Computed values

P substituting for Si close to the interface of SiO2 with the polar 4H-SiC surfaces, in the 4H-SiC, 3.2 Å away from interface 1 with SiO2, Si face (0001) | TASK (remark: one site in one model; shallow levels aren't counted) | lowest-energy charge state throughout the 4H-SiC gap: 1 e